DFT results

cubic spinel Al₂ZnS₄; AFQMC on cohesion (with the RPA's size correction); cohesive energy by AFQMC: 4.216 eV per atom; share of the cohesive energy that comes from correlation: 37 %